{"formula": "non-crystalline InGaZnO4", "case": "O atom (neighbours Ga at 1.91 Å (which has 4 O), Ga at 1.94 Å (4 O), In at 2.20 Å (5 O), Zn at 2.24 Å (4 O); 3.59 Å from the defect) at an O vacancy (charge 0; the missing O was bonded to 1 In, 1 Ga and 2 Zn; nearest metals Ga at 1.7 Å, Zn at 1.8 Å, Zn at 2.3 Å, In at 2.4 Å and Zn at 3.2 Å)", "xc": "LAK ΔSCF on r2SCAN geometries", "remark": "not checked against measurements; a learned potential made the glass", "core-level O 1s binding-energy shift (relative to its element's mean in the defect-free film) [eV]": 0.90}
{"formula": "amorphous SiO2 with 4.1 OH per nm²", "case": "O atom (in C2F3O2; bonded to C; accepting an H bond from O) of the adsorbed product of the step OH* + CF3COOH → O2CCF3* + H2O, coverage 0.69 per nm²", "xc": "PBEsol ΔSCF on r2SCAN+rVV10 geometries", "remark": "not checked against measurements; one small patch, and a learned potential made the glass; the surface is metastable, as it has a lower form; the product may have lower forms", "core-level O 1s binding-energy shift (relative to O bonded to C in gaseous CF3COOH) [eV]": -0.59}